Calculated properties

| crystal | space group | method | formation energy [eV atom⁻¹] |
|---|---|---|---|
| orthorhombic Gd2TiO5 | - | r2SCAN+rVV10 | -3.72 |
| Ag4 In4 O32 Se7 W1 | Cm, monoclinic | r²SCAN | -1.01 |